We ran HSE06 on Al₃Mn₄Ta (P4/mmm) and found that its magnetic moment is 1.67 μB/atom. We ran AM05 on Al₂MnO₆Ti (R3) (remark: not the ground state) and found that its magnetic moment is 0.50 μB/atom. We ran r2SCAN on Co₂GeMg₂ (P4/mbm) (remark: doubtful) and found that its magnetic moment is 0.19 μB/atom. When AsCrRh (P-62m) (spins parallel) is calculated with PBEsol, the magnetic moment is 1.14 μB/atom.